| Formula | System | Theory | Remark | Standard electrode potential vs SHE [V] |
|---|---|---|---|---|
| aqueous half-reaction [Ce(H2PO4)(H2O)8]³⁺ + e⁻ ⇌ [Ce(H2PO4)(H2O)7]²⁺ + H2O | ligand, in any protonation state: phosphate | ωB97M-V/C-PCM//B3LYP-D4 with no outer waters and a literature proton hydration energy | the same calculation in ωB97M-V/SMD missed its lab check | 2.66 |
| aqueous half-reaction [Cu(C10H12N2O8)]²⁻ + H2O + e⁻ ⇌ [Cu(C10H12N2O8)(H2O)]³⁻ | ligand, in any protonation state: ethylenediaminetetraacetate | r2SCAN-D4/SMD//B3LYP-D4 with no outer waters and a literature proton hydration energy | the same calculation in ωB97M-V/SMD missed its lab check; the method's mean absolute error on like measurements is 0.26 V | -1.19 |
| the aqueous half-reaction [Ni(OH)(H2O)5]²⁺ + H⁺ + e⁻ ⇌ [Ni(H2O)6]²⁺ | - | LC-ωPBE-D3(BJ)/SMD//B3LYP-D4 with no outer waters | the same calculation in ωB97M-V/SMD missed its lab check; the method's mean absolute error on like measurements is 0.44 V; a ligand is largely a radical, so the oxidation state is only formal | 2.79 |
| aqueous half-reaction [MoCl5(H2O)] + e⁻ ⇌ [MoCl5(H2O)]⁻ | - | LC-ωPBE-D3(BJ)/SMD//B3LYP-D4 with no outer waters and a literature proton hydration energy | the same calculation in ωB97M-V/SMD missed its lab check; the method's mean absolute error on like measurements is 0.44 V | 2.02 |
| aqueous half-reaction [IrCl4(H2O)2] + e⁻ ⇌ [IrCl4(H2O)2]⁻ | - | PBE0-D3(BJ)/SMD//B3LYP-D4 with no outer waters and a literature proton hydration energy | the same calculation in ωB97M-V/SMD missed its lab check; the method's mean absolute error on like measurements is 0.38 V | 1.24 |
| reduction [Au(OH)4]⁻ + 2 H⁺ + 2 e⁻ → [Au(OH)2]⁻ + 2 H2O in aqueous solution | - | PBE0-D3(BJ)/SMD//B3LYP-D4 with 12 explicit outer waters | the method's mean absolute error on like measurements is 0.19 V | 1.12 |
| the aqueous half-reaction [Fe(NH3)4(H2O)2]³⁺ + e⁻ ⇌ [Fe(NH3)4(H2O)2]²⁺ | - | ωB97M-V/SMD//B3LYP-D4 with no outer waters and a literature proton hydration energy | this method missed its lab check; the method's mean absolute error on like measurements is 0.49 V; a species may have a lower form | 1.43 |
| the aqueous half-reaction [MoF3(OH)(H2O)2] + e⁻ ⇌ [MoF3(OH)(H2O)2]⁻ | - | ωB97M-V/SMD//B3LYP-D4 with 12 explicit outer waters | the method's mean absolute error on like measurements is 0.19 V | 0.02 |
| aqueous half-reaction [RuF4(H2O)2] + e⁻ ⇌ [RuF4(H2O)2]⁻ | - | ωB97M-V/C-PCM//B3LYP-D4 with no outer waters and a literature proton hydration energy | the same calculation in ωB97M-V/SMD missed its lab check | 1.06 |
| aqueous half-reaction [WO3(OH)]⁻ + 2 H2O + H⁺ + e⁻ ⇌ [WO(OH)4(H2O)]⁻ | - | PBE0-D3(BJ)/SMD//B3LYP-D4 with 12 explicit outer waters | the method's mean absolute error on like measurements is 0.19 V | -0.76 |
| aqueous half-reaction [Au(H2O)4]³⁺ + 2 e⁻ ⇌ [Au(H2O)2]⁺ + 2 H2O | - | PBE0-D3(BJ)/SMD//B3LYP-D4 with no outer waters and a literature proton hydration energy | the same calculation in ωB97M-V/SMD missed its lab check; the method's mean absolute error on like measurements is 0.38 V | 2.25 |
| the aqueous half-reaction [Ir(NH3)5(H2O)]⁴⁺ + e⁻ ⇌ [Ir(NH3)5(H2O)]³⁺ | - | PBE0-D3(BJ)/SMD//B3LYP-D4 with no outer waters and a literature proton hydration energy | the same calculation in ωB97M-V/SMD missed its lab check; the method's mean absolute error on like measurements is 0.38 V | 2.79 |
| aqueous half-reaction [Cu(C3H6NO2)(H2O)4]⁺ + e⁻ ⇌ [Cu(C3H6NO2)(H2O)] + 3 H2O | ligand, in any protonation state: L-alaninate | ωB97M-V/SMD//B3LYP-D4 with no outer waters and a literature proton hydration energy | this method missed its lab check; the method's mean absolute error on like measurements is 0.49 V | 0.33 |
| aqueous half-reaction [Cu(CHO2)(H2O)5]⁺ + e⁻ ⇌ [Cu(CHO2)(H2O)3] + 2 H2O | ligand, in any protonation state: formate | PBE0-D3(BJ)/SMD//B3LYP-D4 with 12 explicit outer waters | the method's mean absolute error on like measurements is 0.19 V | 0.25 |
| the aqueous half-reaction [NiF3(H2O)3] + e⁻ ⇌ [NiF3(H2O)3]⁻ | - | ωB97M-V/C-PCM//B3LYP-D4 with no outer waters and a literature proton hydration energy | the same calculation in ωB97M-V/SMD missed its lab check | 2.08 |
| aqueous half-reaction [CrO2(OH)2] + 2 H2O + 3 H⁺ + 3 e⁻ ⇌ [Cr(OH)3(H2O)3] | - | PBE0-D3(BJ)/SMD//B3LYP-D4 with no outer waters | the same calculation in ωB97M-V/SMD missed its lab check; the method's mean absolute error on like measurements is 0.38 V | 1.15 |